Calculated properties

Calculations on diffusion of the pair of substitutional Cl and a vacancy on Rh sites in bulk CsCl-type RhAl with GGA-PBEsol (remark: not checked against measurements) yield a migration barrier Em of 3.71 eV.

Calculations on the La_Zr–N_O complex in tetragonal ZrSiO4 (zirconium(IV) silicate) [I41/amd] (charge +1, spin 1/2, about C1 symmetry, nucleus: Zr with 7 O at 2.04 to 2.50 Å and 1 N at 2.26 Å, 2.26 Å from the atom with the most spin) with PBEsol on HSE06 geometries (remark: a lower, rearranged state exists; the isotropic part lacks core polarization) yield a ⁹¹Zr anisotropic hyperfine coupling constant b (A∥ = a + 2b) of -2.32 MHz.

Calculations on the reaction In-O-H* + Sn(NMe2)4 → In-O-Sn(NMe2)3* + HNMe2 (next cycle's ligand exchange; following O-H* + InMe3 → O-InMe2* + CH4 and then O-InMe2* + H2O → O-InMe(OH)* + CH4 and then O-InMe(OH)* + H2O → O-In(OH)2* + CH4; the grafted In is bonded to one O and one OH of the surface) on hydroxylated α-cristobalite SiO2(101) (single silanols, 4.9 OH/nm²) (1.63 nm² cell) with HSE06-D3(BJ)//r2SCAN+rVV10 (remark: the starting surface has a lower form) yield a vacuum-aligned lowest empty level of the slab after reaction and purge of any gaseous product of -1.57 eV.

Calculations on H_i close to the Si(001)–Si2N2O boundary (4.5 Å into the amorphous Si2N2O from interface 2, bonded to 1 N at charge +1, bonded to 1 N at charge -1) with HISS (remark: one site in one model; one charge is only metastable; its depth differs with its charge; the same calculation in HSE06 missed its lab check) yield an ε(+1/0) − E_VBM, Si of 4.29 eV.

With GGA-PBEsol, we obtain for the band of the Si-O stretch of O bonded to Hf and Si (one mode per cell) at the reacting site after the step O-H* + SiMe3Cl → O-SiMe3* + HCl on (-111) facet of monoclinic HfO2 hydroxylated to 2.3 terminal and 2.3 bridging OH sites per nm² (1.3 nm² cell) (remark: such values missed their lab check in r2SCAN+rVV10; the product may have lower forms) a harmonic normal-mode frequency of 925 cm⁻¹.

Calculations on the reaction RuCp2* → Ru(cyclo[CCHCHCHCH])(Cp)* + H* on Ru(10-15) precovered with 8.9 CO per nm² (1.69 nm² cell) with harmonic transition-state theory on r2SCAN+rVV10//rev-vdW-DF2 (remark: the same calculation in rev-vdW-DF2 missed its lab check on clean surfaces' barriers; any barrier to entering the layer is left out; may be too fast, as any rise to the separated fragments isn't counted) yield a log10 γ (reaction probability per gas-phase collision with the surface, no blocking by the layer, 300 °C) of 0.0.

Calculations on an ordered monolayer of the carboxylic acid C12H24O2 (R-COOH → RCOO* + ½ H2, R = undecyl) on bare Ag(111) substrate (3.97 molecules per nm², 2 per cell) with BEEF-vdW on rev-vdW-DF2 geometries (remark: this kind of calculation missed its lab check; such changes were mostly too negative) yield a work function shift ΔΦ on coating of 0.12 eV.

Calculations on a P atom (bonded to 3 H, and to Si of the surface) of intact adsorbed PH3 on pristine β-Si3N4(10-10) (coverage 0.76 per nm²) with r2SCAN+rVV10 yield a d(P–H) of 1.40 Å, an adsorbate–substrate bond distance d(P–Si) of 2.34 Å and a height above the topmost non-hydrogen atom of the adsorbate-free surface of 2.6 Å.